First-principles data

diamond cubic silicon (Fd-3m, no. 227), Au_Si, charge +1, spin 1, about Cs symmetry, nucleus: Si with 4 Si at 2.35 to 2.36 Å, 5.94 Å from the atom with the most spin, mean of 2 alike; r²SCAN on HSE06 geometries (remark: the ground state is unsure; the isotropic part lacks core polarization); isotropic ²⁹Si hyperfine coupling a: -10.9 MHz; axial ²⁹Si hyperfine coupling b (A∥ = a + 2b): -2.39 MHz